Simulation summary

At the PET-OMat-S (machine-learned potential) level, Na3SrYSe4 (space group P-43m) shows a minimum optical phonon frequency ω_min at the Γ point (imaginary modes negative) of 45.75 1/cm.

At the DFT (PBE) level, Cd1 Te1 (+1% uniaxial strain parallel to [111]) shows a minimum optical phonon frequency ω_min at the Γ point (imaginary modes negative) of 128.2 1/cm.

According to DFT (r2SCAN), hexagonal ordered Ge1.5Sn1.5N4 (space group P-6) has a minimum optical phonon frequency ω_min at the Γ point (imaginary modes negative) of -58.28 1/cm.

At the DFT (LDA) level, tetragonal SiS2 (space group I-42d) shows a minimum optical phonon frequency ω_min at the Γ point (imaginary modes negative) of 118.7 1/cm.

According to GFN1-xTB (tight binding), hexagonal ordered W0.5Mo0.5S2 (space group P-6m2) (pressure: 1 GPa) has a minimum optical phonon frequency ω_min at the Γ point (imaginary modes negative) of 26.11 1/cm.

At the SevenNet-0 (machine-learned potential) level, MgLaScO4 (space group I4mm) shows a minimum optical phonon frequency ω_min at the Γ point (imaginary modes negative) of -223.0 1/cm.

At the PET-OMAD-S (machine-learned potential) level, orthorhombic ordered Si0.5Ge0.5 (space group Pmma) ((010) in-plane biaxial strain of -2%) shows a minimum optical phonon frequency ω_min at the Γ point (imaginary modes negative) of 89.13 1/cm.

According to DFT (PBEsol), trigonal Al5 In1 P6 (space group P3m1) has a minimum optical phonon frequency ω_min at the Γ point (imaginary modes negative) of 47.56 1/cm, a relative permittivity εr (electronic contribution, averaged over directions) of 8.729 and an orientationally averaged refractive index in the long-wavelength limit of 2.954.

According to PET-MAD-S 1.6 (machine-learned potential), cubic Sb4 Si3 (space group I-43d) has a minimum optical phonon frequency ω_min at the Γ point (imaginary modes negative) of 49.36 1/cm.

According to WC, Hg2SSe (space group R-3m) has a minimum optical phonon frequency ω_min at the Γ point (imaginary modes negative) of -66.84 1/cm.

According to DFT (PBE), orthorhombic Ag1 Cu1 Hg1 I4 (space group P222) ((100) in-plane biaxial strain of +1.6%) has a minimum optical phonon frequency ω_min at the Γ point (imaginary modes negative) of 27.71 1/cm.

At the MEAM (force field) level, monoclinic Co6 Fe7 Ni1 (space group P2/m) shows a minimum optical phonon frequency ω_min at the Γ point (imaginary modes negative) of 88.45 1/cm.